DFT results

According to r2SCAN+rVV10, Zn₂Hg₂TeS₃ (space group C2, #5) has a volumetric mass density of 6.48 g/cm³, an energy relative to competing phases of 88 meV atom⁻¹ and an atomization energy per atom of 2.57 eV atom⁻¹.

According to r2SCAN, of the electrons alone, at long wavelengths, Hg2BeTe3 (space group Imm2) has an optical anisotropy Δn of 0.022 and an index of refraction of 3.312.

According to DFT (r2SCAN), Zr₂ScN₃ (space group Immm, #71) (spin-orbit: if heavy) has an Allen-Dynes logarithmic average frequency ωln (r2SCAN, any SOC correction included) of 36.9 meV, a clean-limit λL (r2SCAN, SOC-corrected where applicable) of 35 nm, an intrinsic coherence length ξ0 (r²SCAN, SOC-corrected where applicable) of 241 nm, a superconducting gap variation across the Fermi surface (r2SCAN, SOC-corrected where applicable) of 54 % and a λ × mean-squared phonon energy from r2SCAN (SOC correction included, if any) of 1035 meV².

At the DFT (r2SCAN) level, the (11-26) face of Cr₃N₂ (space group R-3c, #167) shows a specific surface energy of 1.64 J m-2.

At the DFT (r2SCAN) level, the (100) face of ZrMg₂O₄ (space group C2/m, #12) shows a specific surface energy of 0.80 J m-2.

At the DFT (LDA) level, the (0001) face of Nb₄H₃Se₂S₆ (space group P6₃/mmc, #194) shows a work function Φ of 6.17 eV.

According to HSE06 with independent particles, at long wavelengths, CuNd₂KS₄ (space group Cmcm, #63) has a Δn(ω→0) (IPA on HSE06 bands) of 0.106 and a static refractive index (HSE06, independent-particle approximation) of 2.32.

At the anisotropic Eliashberg theory in r2SCAN level, Al₃Pm (space group P6₃/mmc, #194) shows a Tc (anisotropic Eliashberg, r2SCAN) of 0.0 K.

At the r2SCAN+U level, Ba2CrTaO6 (space group P63/mmc) shows a G-modulus of 94 GPa and an elastic modulus of 235 GPa.

At the r2SCAN, of the electrons alone, at long wavelengths level, Al₅Sc₃O₁₂ (space group R-3, #148) shows an optical anisotropy Δn of 0.036 and an index of refraction of 1.913.

According to r2SCAN+rVV10, HfTeSe₄ (space group P2/m, #10) has a volumetric mass density of 6.43 g/cm³, an energy relative to competing phases of 31 meV atom⁻¹ and an atomization energy per atom of 4.09 eV atom⁻¹.

According to DFT (r2SCAN), Al₂CuLiSe₄ (space group I-4, #82) has a net magnetic moment μ of 0.00 μB/atom.

According to r2SCAN+rVV10, FeB-type PtY (space group Pnma, #62) has a bulk modulus B0 of 114 GPa.

According to r2SCAN, with independent particles, Ni₂Ba₂I (space group P-6m2, #187) has a k (film, λ = 248 nm) of 0.91 and a n (film, λ = 248 nm) of 1.89.

According to DFT (r2SCAN), Sc5MgIn3 (space group P63/mcm) has a metric chroma (C*) of 3, a CIE L* of 75, a CIE a* of 3, a CIELAB b* of 1, a minimum plasma energy over polarizations of 0.71 eV and a second-largest principal plasma energy ħω_p as a fraction of the largest of 0.60.

At the DFT (r2SCAN) level, GdZn3N3 (space group P63/mmc) shows a ΔHf of -0.57 eV atom⁻¹.